First-principles data

Ti₂TaNbC₄ [#166], neutral antisite Ti on the Ta sublattice, 32-atom cell, from the pure elements; DFT-r2SCAN; defect formation energy -0.7 eV
Nb₁₄WZn [#123], neutral Nb monovacancy (site 1 of 5), 32-atom cell, from the pure elements; DFT-PBEsol; defect formation energy 2.7 eV
VRh₆Al [#123], neutral antisite Al on the vanadium sublattice, 32-atom cell, from the pure elements; r²SCAN+SOC; defect formation energy -0.1 eV
In₂GaTe₂Se [#107], neutral Te monovacancy (next to 4 Ga and 2 In), 30-atom cell, from the pure elements; MS1 (remark: doubtful: it includes the strain energy of another functional's geometry); defect formation energy 0.6 eV
SnBiSbTe₄, neutral Sn monovacancy (site 2 of 2) in a sheet, 28-atom cell, from the pure elements; DFT-PBEsol (remark: doubtful); defect formation energy 1.5 eV
Zn₇S₆Se [#160], neutral S monovacancy (site 3 of 6), 42-atom cell, from the pure elements; DFT-r2SCAN; defect formation energy 4.1 eV
Sc₂GeTe [#166], neutral Sc monovacancy, 28-atom cell, from the pure elements; MACE-MPA-0 (machine-learned potential); defect formation energy 3.3 eV
MgNi [P63/mmc], neutral Ni vacancy, 36-atom cell, Ni-rich; MACE-MPA-0 (machine-learned potential); defect formation energy 1.1 eV